anti-K2NiF4-type K4OBr2 by r2SCAN => shear modulus 10 GPa, Young's modulus 24 GPa
Mg3In in R-3m by r2SCAN => shear modulus 20 GPa, Young's modulus 53 GPa
magnesium nickel germanide MgNiGe in #62 by r2SCAN => shear modulus 45 GPa, Young's modulus 119 GPa
CdSnGeAsP in P1 by r2SCAN => shear modulus 31 GPa, Young's modulus 78 GPa
CaNb2O6 in P21/c by r2SCAN => shear modulus 66 GPa, Young's modulus 169 GPa
Zr-Rh compound ZrRh in #62 by r2SCAN => shear modulus 50 GPa, Young's modulus 137 GPa
bismuth phosphate in #11 by r²SCAN+rVV10 => shear modulus 37 GPa, Young's modulus 95 GPa
ZrOTe in P4/nmm by r2SCAN => shear modulus 28 GPa, Young's modulus 70 GPa
strontium palladium oxide SrPd3O6 in #65 by r2SCAN => shear modulus 64 GPa, Young's modulus 170 GPa
BiMg2O4 in Fd-3m by r2SCAN => shear modulus 44 GPa, Young's modulus 119 GPa
manganese carbide Mn5C2 in #15 by r²SCAN+rVV10 => shear modulus 83 GPa, Young's modulus 210 GPa
Zr-Ag-Zn compound ZrAgZn in #194 by r2SCAN => shear modulus 43 GPa, Young's modulus 114 GPa
scandium lead nitride Sc3PbN in #221, spin polarization neglected by r²SCAN+rVV10 => shear modulus 78.8 GPa, Young's modulus 192 GPa
Zr-Cd-Tl compound Zr2CdTl in #123 by r2SCAN => shear modulus 44 GPa, Young's modulus 115 GPa
As2OS2 in #2 by r²SCAN+rVV10 => shear modulus 15 GPa, Young's modulus 36 GPa
calcium lanthanum ruthenium oxide Ca2LaRuO6 in #7 by r2SCAN => shear modulus 63 GPa, Young's modulus 164 GPa
gadolinium tungstate in #60 by r2SCAN => shear modulus 15 GPa, Young's modulus 40 GPa
BaPb3Te4 in Cmmm by r²SCAN+rVV10 => shear modulus 22 GPa, Young's modulus 56 GPa
Bi2O2(C4O4) in C2/m by r2SCAN => shear modulus 19 GPa, Young's modulus 48 GPa
Ta-Mo compound Ta3Mo in #225 by r2SCAN => shear modulus 64 GPa, Young's modulus 175 GPa
thorium niobium silicide ThNbSi3 in #194 by r2SCAN => shear modulus 92 GPa, Young's modulus 227 GPa
niobium vanadium silicide Nb2V3Si4 in #14 by r2SCAN => shear modulus 111 GPa, Young's modulus 281 GPa
Dy2GeO5 in #15 by r²SCAN+rVV10 => shear modulus 57 GPa, Young's modulus 141 GPa
Ga-Sn-Bi compound Ga2Sn3Bi2 in #58 by r²SCAN+rVV10 => shear modulus 10 GPa, Young's modulus 29 GPa
AgSbS in #62 by r²SCAN+rVV10 => shear modulus 10 GPa, Young's modulus 28 GPa
Sc3AsTe2 in #12 by r2SCAN => shear modulus 45 GPa, Young's modulus 111 GPa
ordered Zr0.25Ti0.75 in #191 by r2SCAN => shear modulus 51 GPa, Young's modulus 131 GPa
Sc3Se2S2 in #12 by r²SCAN+rVV10 => shear modulus 46 GPa, Young's modulus 112 GPa
Hf-Sn compound Hf5Sn2 in #63 by r2SCAN => shear modulus 44 GPa, Young's modulus 116 GPa
sinnerite (Cu6As4S9) by r²SCAN+rVV10 => shear modulus 30 GPa, Young's modulus 79 GPa
tantalum germanide Ta2Ge in #140 by r2SCAN => shear modulus 97 GPa, Young's modulus 252 GPa
orthorhombic MnNiGe in Pnma by r2SCAN => shear modulus 52 GPa, Young's modulus 136 GPa